DFT results

Ge<sub>2</sub>MgNi<sub>2</sub>Y [P-3m1, no. 164]; DFT (r2SCAN) (remark: metallic, and in good metals electrons carry most of the heat); K/G: 1.84; compressional wave velocity: 5.50 km/s; shear-wave speed c<sub>s</sub>: 3.09 km/s; mean sound speed: 3.44 km/s; T<sub>D</sub>: 404 K; glass limit of κ<sub>lat</sub>: 1.0 W/m-K
GaMnS<sub>5</sub>Sr<sub>2</sub> [P1, no. 1]; DFT (r2SCAN); K/G: 1.78; compressional wave velocity: 4.68 km/s; shear-wave speed c<sub>s</sub>: 2.66 km/s; mean sound speed: 2.95 km/s; T<sub>D</sub>: 311 K; glass limit of κ<sub>lat</sub>: 0.70 W/m-K
Mn<sub>4</sub>NiO<sub>8</sub> [C2/m, no. 12]; r²SCAN+U; K/G: 1.60; compressional wave velocity: 6.25 km/s; shear-wave speed c<sub>s</sub>: 3.65 km/s; mean sound speed: 4.05 km/s; T<sub>D</sub>: 538 K; glass limit of κ<sub>lat</sub>: 1.5 W/m-K
FeV(PO4)2 [P1]; r²SCAN+U; K/G: 4.98; compressional wave velocity: 7.37 km/s; shear-wave speed c<sub>s</sub>: 2.93 km/s; mean sound speed: 3.32 km/s; T<sub>D</sub>: 432 K; glass limit of κ<sub>lat</sub>: 1.4 W/m-K